## Al2(SO4)(OH)3Cl·6H2O (C2/c), holes
r2SCAN + SOC results
remark: The holes are so heavy that they may hop rather than move in bands, which the calculation assumes
thermoelectric power (TEP) at 900 K with doping of 1e+18 per cubic centimetre: 856 μV K⁻¹
thermoelectric power (TEP) at 900 K with doping of 1e+19 per cubic centimetre: 657 μV K⁻¹
thermoelectric power (TEP) at 900 K with doping of 1e+20 per cubic centimetre: 459 μV K⁻¹
thermoelectric power (TEP) at 900 K with doping of 1e+21 per cubic centimetre: 261 μV K⁻¹

## Rb4CaBr6 (R-3c), electrons
HSE06 + SOC results
maximum PF/τ at 300 K: 2.5 ×10¹⁰ W/(m K² s)
maximum PF/τ at 600 K: 6.9 ×10¹⁰ W/(m K² s)
maximum PF/τ at 900 K: 12 ×10¹⁰ W/(m K² s)

## Sr3BiAs (Pmmn)
r2SCAN + SOC results
remark: The undoped crystal's own electrons and holes change the coefficient by 10 μV/K or more up to 10¹⁹ per cm³ at 900 K, and the second set's often at heavier doping and lower temperature too. Those values hang on the gap, and on giving electrons and holes the same relaxation time. r2SCAN usually makes a gap too narrow. HSE06 gives these bands a gap of 0.89 eV
600 K intrinsic carrier concentration: 2.2e+16 per cm³
900 K intrinsic carrier concentration: 8.4e+17 per cm³

## Ag2CdSnSe3S (Cm)
r2SCAN + SOC results
remark: The undoped crystal's own electrons and holes change the coefficient by 10 μV/K or more up to 10¹⁹ per cm³ at 600 K and up to 10²⁰ at 900 K, and the second set's often at heavier doping and lower temperature too. Those values, of which some even have their sign reversed, hang on the gap, and on giving electrons and holes the same relaxation time. r2SCAN usually makes a gap too narrow. HSE06 gives these bands a gap of 0.81 eV
S_undoped(300 K) with DOS scattering: -410 μV K⁻¹
S_undoped(600 K) with DOS scattering: -192 μV K⁻¹
S_undoped(900 K) with DOS scattering: -124 μV K⁻¹

## monoclinic BiSbTe₃ (P2/m)
HSE06 + SOC results
undoped conductivity-to-relaxation-time ratio in the third most conductive principal direction at 300 K: 0.11 ×10¹⁸ per Ω m s
undoped conductivity-to-relaxation-time ratio in the third most conductive principal direction at 600 K: 0.88 ×10¹⁸ per Ω m s
undoped conductivity-to-relaxation-time ratio in the third most conductive principal direction at 900 K: 2.1 ×10¹⁸ per Ω m s

## cubic Laves phase TiCo₂, T/K = 600
r2SCAN meta-GGA results
third- to second-order force ratio F3/F2 in percent at classical thermal displacements: 18
4ph percentage of the scattering rate of heat-carrying modes: 14
percentage of κ_lat carried by phonon coherences: 7

## orthorhombic Sr₂PdPt₂ intermetallic (Immm)
r2SCAN meta-GGA results
ωp: 3.3 eV
root-mean-square Fermi velocity: 0.48 ×10⁶ m/s
logarithmic moment ωln of the Eliashberg function: 11 meV
Allen–Dynes root-mean-square phonon frequency ω2: 12 meV
λ⟨(ħω)²⟩: 49 meV²
energy below which phonons contribute 50% of the EPC constant λ: 11 meV

## monoclinic ZnH₄C₄O₄ (C2/c)
r2SCAN meta-GGA results
first moment of the normalized zinc partial phonon density of states: 181 1/cm
first moment of the normalized hydrogen partial phonon density of states: 1665 1/cm
first moment of the normalized carbon partial phonon density of states: 904 1/cm
first moment of the normalized oxygen partial phonon density of states: 510 1/cm